Computed values

compound	space group	theory	bulk modulus B_0 [GPa]
RaGe6N8	Imm2	r2SCAN meta-GGA	134